Calculated properties

| Crystal | Symmetry | Functional | D_calc [g/cm3] | Mean distance to the closest neighbouring atom [Å] | Unit cell dimension a [Å] | Unit cell dimension b [Å] | Lattice parameter c [Å] | Lattice angle β of the conventional cell [deg] |
|---|---|---|---|---|---|---|---|---|
| RbCu2Cl2I | P21/m | r²SCAN | 4.215 | 2.566 | 7.472 | 5.316 | 8.728 | 111.1 |